Computed values

TlFe$_2$PdBr$_8$ (Cm, no. 8) was studied in r²SCAN+U+rVV10, where its d$_{NN}$(Fe–Br) equals 2.33 Å, its d$_{NN}$(Pd–Br) equals 2.59 Å and its d$_{NN}$(Tl–Br) equals 3.21 Å.
Within r2SCAN meta-GGA, FeRh$_3$Zn$_2$ (P4/mmm, no. 123) is found to have a d$_{NN}$(Fe–Rh) of 2.57 Å and a d$_{NN}$(Rh–Zn) of 2.58 Å.
Within r2SCAN meta-GGA, TaMo$_3$ (P4/nmm, no. 129) is found to have a minimum Mo–Mo interatomic distance of 2.72 Å and a d$_{NN}$(Ta–Mo) of 2.79 Å.
Within r2SCAN meta-GGA, La2AlRhO6 (Fm-3m) is found to have a d$_{NN}$(Al–O) of 1.87 Å, a d$_{NN}$(Rh–O) of 2.00 Å and a d$_{NN}$(La–O) of 2.73 Å.
La2RhCu (P21/m) was studied in r2SCAN meta-GGA, where its d$_{NN}$(Rh–Cu) equals 2.83 Å, its d$_{NN}$(La–Rh) equals 2.99 Å and its d$_{NN}$(La–Cu) equals 3.01 Å.
barium pyroborate (P$\bar{1}$, no. 2) was studied in r2SCAN meta-GGA, where its d$_{NN}$(B–O) equals 1.35 Å and its d$_{NN}$(Ba–O) equals 2.61 Å.
Within r2SCAN meta-GGA, Mn$_2$TiS$_4$ (Imma, no. 74) is found to have a d$_{NN}$(Mn–S) of 2.36 Å and a d$_{NN}$(Ti–S) of 2.44 Å.
SrCa$_2$MgRh (P4/mmm, no. 123) was studied in r2SCAN meta-GGA, where its d$_{NN}$(Mg–Rh) equals 2.66 Å, its d$_{NN}$(Ca–Rh) equals 2.75 Å and its d$_{NN}$(Sr–Ca) equals 3.82 Å.
Within r²SCAN+U, lanthanum chromate(V) (I4$_1$/amd, no. 141) is found to have a d$_{NN}$(Cr–O) of 1.70 Å and a d$_{NN}$(La–O) of 2.48 Å.
Within r2SCAN meta-GGA, FeSn3Se (Pm-3m) is found to have a d$_{NN}$(Fe–Sn) of 2.44 Å and a d$_{NN}$(Sn–Se) of 3.45 Å.
Within r2SCAN meta-GGA, Ca$_2$ScNi$_3$As$_4$ (P$\bar{4}$m2, no. 115) is found to have a d$_{NN}$(Ni–As) of 2.37 Å, a d$_{NN}$(Sc–As) of 2.61 Å and a d$_{NN}$(Ca–As) of 3.13 Å.
LaRh$_3$P$_2$ (C2/m, no. 12) was studied in r2SCAN meta-GGA, where its d$_{NN}$(Rh–P) equals 2.28 Å and its d$_{NN}$(La–P) equals 2.99 Å.
Within r2SCAN meta-GGA, PaFe$_4$P$_{12}$ (Im$\bar{3}$, no. 204) is found to have a d$_{NN}$(Fe–P) of 2.22 Å and a d$_{NN}$(Pa–P) of 2.96 Å.
Within r²SCAN+rVV10, Rb$_2$Ni$_3$Te$_4$ (Fmmm, no. 69) is found to have a d$_{NN}$(Ni–Te) of 2.49 Å and a d$_{NN}$(Rb–Te) of 3.76 Å.
Within r2SCAN meta-GGA, Ru2AlSn (Fm-3m) is found to have a d$_{NN}$(Ru–Al) of 2.68 Å and a d$_{NN}$(Ru–Sn) of 2.68 Å.
Within r2SCAN meta-GGA, F5Li2PbRb (P4/mmm) is found to have a d$_{NN}$(Li–F) of 1.82 Å, a d$_{NN}$(Pb–F) of 2.54 Å and a d$_{NN}$(Rb–F) of 2.83 Å.